{"formula": "regular Ge–Ge bond near the Ge(001)/GeO2 interface", "case": "1.1 Å into the Ge from interface 1, total charge 0, reaction: Ge-Ge + H2 → Ge-H + H-Ge", "xc": "RPBE", "remark": "one path at one site in one model; not checked against measurements", "energy of the transition state relative to the neutral site alone and H2 in the gas [eV]": 3.11, "energy of the final state relative to the neutral site alone and H2 in the gas [eV]": 1.70}
{"formula": "vacant O site near the boundary between Al2O3 and Al0.25Ga0.75N(0001)", "case": "0.8 Å into the amorphous Al2O3 from interface 1, the Ga face, (0001), of Al0.25Ga0.75N against Al2O3, total charge 0, reaction: the O vacancy + H2 → 2 H on its cations", "xc": "r2SCAN+rVV10", "remark": "one path at one site in one model; an end point may not be fully relaxed; more than one step, with one saddle converged; not checked against measurements", "energy of the transition state relative to the neutral site alone and H2 in the gas [eV]": 1.40}